- the reaction Rh(EtCp)(cod)(g) + 81/2 O3(g) → Rh(s) + 15 CO2(g) + 81/2 O2(g) + 21/2 H2O(g), cod: 1,5-cyclooctadiene: RPBE//rev-vdW-DF2 (remark: this method missed its lab check, putting depositions too far uphill) electronic energy of reaction -142.63 eV, Gibbs free energy of reaction at 200 °C and 1 bar partial pressure of each gas -159.19 eV, Gibbs free energy of reaction at 300 °C and 1 bar partial pressure of each gas -162.79 eV, Gibbs free energy of reaction at 400 °C and 1 bar partial pressure of each gas -166.29 eV
- the reaction Mo((CH3)3CN)2Cl2(g) + 4 (CH3)3CNH2(g) → Mo(s) + 6 HCN(g) + 18 CH3(g) + 2 HCl(g): r2SCAN+rVV10//rev-vdW-DF2 (remark: this method missed its lab check, putting depositions too far uphill) electronic energy of reaction 45.80 eV, Gibbs free energy of reaction at 200 °C and 1 bar partial pressure of each gas 26.04 eV, Gibbs free energy of reaction at 300 °C and 1 bar partial pressure of each gas 22.61 eV, Gibbs free energy of reaction at 400 °C and 1 bar partial pressure of each gas 19.20 eV